DFT results

monoclinic C5H10 in P21/c was studied in r2SCAN+rVV10, where its bulk modulus equals 10 GPa.
Within r2SCAN, tetragonal AgPd2W in P4/mmm is found to have a bulk modulus of 183 GPa.
monoclinic Al2GaBiS6 in C2/c was studied in r2SCAN+rVV10, where its bulk modulus equals 20 GPa.
trigonal Ga2Mn3CrC2 in P3m1 was studied in r2SCAN, where its bulk modulus equals 141 GPa.
CaY3Pt2 in Pmc21 was studied in r2SCAN, where its bulk modulus equals 67 GPa.
Within r2SCAN, cubic ZnCu3Te4 in P-43m is found to have a bulk modulus of 38 GPa.
Within r2SCAN, tetragonal AlIrMnTi in I-4m2 is found to have a bulk modulus of 164 GPa.
Within r2SCAN+rVV10, triclinic Si2As2O7 in P-1 is found to have a bulk modulus of 19 GPa.
tetragonal In2Rh4CrMg in P4/mmm was studied in r2SCAN, where its bulk modulus equals 166 GPa.
orthorhombic Zn2Rh in Cmcm was studied in r2SCAN, where its bulk modulus equals 162 GPa.
tetragonal Mn2LaBaSe5 in P4/mmm was studied in r2SCAN+rVV10, where its bulk modulus equals 53 GPa.
Within r2SCAN, orthorhombic Mn3C2 in Pnma is found to have a bulk modulus of 178 GPa.
Within r2SCAN+rVV10, monoclinic VTa2S6 in C2/m is found to have a bulk modulus of 37 GPa.
Within r2SCAN, tetragonal Cu2Pd4Ca in I4/mmm is found to have a bulk modulus of 128 GPa.
monoclinic InAgBaTe3 in P21/m was studied in r2SCAN+rVV10, where its bulk modulus equals 35 GPa.
orthorhombic CuPtNiSc in Pmmm was studied in r2SCAN, where its bulk modulus equals 168 GPa.
Within r2SCAN, WFePt4 in P4/mmm is found to have a bulk modulus of 255 GPa.
trigonal IrRhFe in P3m1 was studied in r2SCAN, where its bulk modulus equals 252 GPa.
monoclinic TiSrO3 in P21/m was studied in r2SCAN, where its bulk modulus equals 77 GPa. In the lab, TiSrO3 (perovskite, cubic, Pm-3m) shows a bulk modulus of 172.03 GPa (298 K, isothermal, from single-crystal elastic constants, ultrasonic pulse).
La3Rh2Si4 in C2/m was studied in r2SCAN, where its bulk modulus equals 97 GPa.
Within r2SCAN, orthorhombic NiVNb in Amm2 is found to have a bulk modulus of 208 GPa.
Mg4RhIrSn2 in P-6m2 was studied in r2SCAN, where its bulk modulus equals 96 GPa.
Within r2SCAN+U, Ba2FePtO6 in R-3m is found to have a bulk modulus of 128 GPa.
Within r2SCAN, orthorhombic Al4AuPtBa2 in Amm2 is found to have a bulk modulus of 58 GPa.